compound	space group	case	method	result
InNaO	P4/mmm	-	PET-MAD-S 1.6 (machine-learned potential)	average volume per atom 16 Å³/atom
CsAu2Br3	Cmcm	-	PET-OMat-S (machine-learned potential)	average volume per atom 37 Å³/atom
Zn2SSe	P-4m2	ordered, space group P-4m2, 67% unlike pairs	Stillinger-Weber (force field)	average volume per atom 21 Å³/atom
Ni3AuAg2	P-3m1	-	PBE	volumetric mass density 11.43 g/cm3; mean nearest-neighbor separation 2.637 Å; a-axis lattice constant 4.323 Å; cell length c 5.287 Å; mean bond length between the Ag site and its 14 nearest neighbours 2.821 Å
K3NaCu4Mo4N8	I-4m2	-	RPBE	density of states within about 0.4 eV of the Fermi energy 0.574 states/eV per atom
SnSi2Ge3	Imm2	+2.4% biaxial strain in the (001) plane, other dimensions held	PBE	lowest zone-center optical phonon frequency (negative if imaginary) 67.97 cm⁻¹
SnSi7	P-43m	-	HSE06	theoretical direct gap Eg,dir 0.773 eV
BaNiC2O6	C2/m	-	PBE+U	formation energy -2.2 eV atom⁻¹